Calculated properties

| crystal | symmetry | theory | remark | result |
|---|---|---|---|---|
| TiSn₃S₇Se | #160 | r2SCAN | doubtful | hole eff. mass (directional harmonic avg.) 0.953 m0 |
| HgAs2S4 | C2/m | PBEsol | doubtful | hole eff. mass (directional harmonic avg.) 0.623 m0 |
| MgHfSiO₅ | #9 | TASK | doubtful | hole eff. mass (directional harmonic avg.) 4.384 m0 |
| CuCNTe | #160 | TASK | - | hole eff. mass (directional harmonic avg.) 0.374 m0 |
| ordered IrPTe₀.₂₅S₀.₇₅ | #146 | r2SCAN+D3(BJ)-ATM | - | hole eff. mass (directional harmonic avg.) 0.652 m0; frequency of the highest optical mode at Γ in the computed cell 453.7 cm-1; mixing enthalpy with respect to P213 IrPTe and P213 IrPS 75.16 meV atom⁻¹ |
| MgZrIrAl | #216 | LDA | - | hole eff. mass (directional harmonic avg.) 0.614 m0 |
| NaAlS₂ | #15 | MVS | - | hole eff. mass (directional harmonic avg.) 1.890 m0 |
| NaBiZr₂O₆ | #44 | r2SCAN | - | hole eff. mass (directional harmonic avg.) 1.734 m0 |
| CsCoO2 | P4/nmm | r2SCAN | not the ground state; doubtful | hole eff. mass (directional harmonic avg.) 1.668 m0 |
| CaLaLiS₃ | #12 | GAM | - | hole eff. mass (directional harmonic avg.) 1.669 m0 |
| Ba₂Mg₂O₂SeTe | #156 | r2SCAN | - | hole eff. mass (directional harmonic avg.) 0.530 m0 |
| Fr2NaAlF6 | Fm-3m | r2SCAN+D4+SOC | doubtful | hole eff. mass (directional harmonic avg.) 1.960 m0 |